[transition-state theory on ωB97M-V//r2SCAN+rVV10] methylated amorphous SiO2 (a model of SiOCH), with 2.8 Si-CH3 and 1.4 OH per nm², bis(ethylcyclopentadienyl)ruthenium adsorbed on a full inhibitor layer of butanoic acid (bound by nPrCOOH + OH* → C4H7O2* + H2O; 0.7 per nm²), 1.45 nm² cell (remark: not checked against measurements; one patch of a glass that a learned potential made; the slab may have a lower form; with estimated vibrations): Arrhenius activation energy of molecular desorption (250 °C) = 0.67 eV, log10 of the rate constant of molecular desorption in s⁻¹ (150 °C) = 10.2, log10 of the rate constant of molecular desorption in s⁻¹ (250 °C) = 11.8, log10 of the rate constant of molecular desorption in s⁻¹ (350 °C) = 12.8